Calculated properties

According to a learned potential, at 300 K with vibrations, on a structure that the potential relaxed and DFT didn't, CuGa3P2Se2 [P-4m2] has a volume at 300 K with vibrations by a learned potential of 21.00 Å³ per atom.